Computed values

[HSE06+BSE] MoO3-II (space group P21/m), +4.5% shear strain between [100] and [010]: ground-state direct-exciton binding energy = 1.110 eV, first bright exciton energy EX = 2.947 eV, threshold energy for strong absorption (10 per micrometer) = 3.337 eV, R(589 nm) = 18.21 %, n(589 nm) = 2.489; vs observed: unstrained MoO3 (Pnma): refractive index 2.3
[HSE06+BSE] H3Se2 (space group P1, no. 1), pressurized to 2 GPa: ground-state direct-exciton binding energy = 0.990 eV, first bright exciton energy EX = 2.899 eV, refractive index n at 589 nm with electron-hole interaction = 2.548